Computed values

BaSrZrTaO<sub>6</sub> (No. 216) by GGA-PBEsol (remark: doubtful: the cell and its end members may not have kept one structure) → energy of mixing ΔE<sub>mix</sub> (reference states: Ba<sub>2</sub>ZrTaO<sub>6</sub> and Sr<sub>2</sub>ZrTaO<sub>6</sub>, both in space group Fm-3m) 2.617 meV per atom